Calculated properties

| crystal | space group | case | theory | result |
|---|---|---|---|---|
| CaZn₂PCl₃ | Pm | on the lattice of CaZn2PBr3 | PET-OMAD-S+D3(BJ) (machine-learned potential) | lowest optical phonon at the zone centre (negative if imaginary) 45.85 cm⁻¹ |
| indium monophosphide (InP) | P6₃/mmc | at 2 GPa | r2SCAN+rVV10 | density of states within about 0.2 eV of the Fermi level 0.303 states/eV per atom; mean Fermi velocity 6.168 10⁵ m/s |